First-principles data

## cubic lanthanum aluminium oxide, shear strain of +3.38% between the [001] and [110] directions
PBE results
lowest ω<sub>opt</sub>(Γ) (< 0 if imaginary): 115.0 cm^-1

## Ag<sub>2</sub>Mg in Fd-3m
PET-OMat-S (machine-learned potential) results
Voigt–Reuss–Hill shear modulus: 17.47 GPa
polycrystalline Young's modulus (Hill): 48.11 GPa
C11: 77.99 GPa
C12: 58.80 GPa
C44: 26.08 GPa
Voigt-Reuss-Hill Poisson ratio ν<sub>VRH</sub>: 0.377

## Hf3ZrO8 in P-43m
rSCAN results
remark: doubtful
reciprocal of the direction-averaged inverse hole effective mass: 2.092 m_0

## NbRu<sub>3</sub>TaTi in Pmm2, (001) in-plane biaxial strain of -2.25%
PBEsol results
electronic density of states near the Fermi level (within about 0.4 eV): 0.719 states/eV per atom
average in-plane normal stress (+ tensile, − compressive): -8.405 GPa